At the PBEsol level, Zr3Nb3C4 [P3m1] shows an atomic volume of 14.2 Å³ per atom.